First-principles data

ThPbO3 (P2_1/m) by HSE06 -> calculated least direct gap 3.90 eV
ZrScAgSe4 (Imma) by PBE -> calculated least direct gap 0.22 eV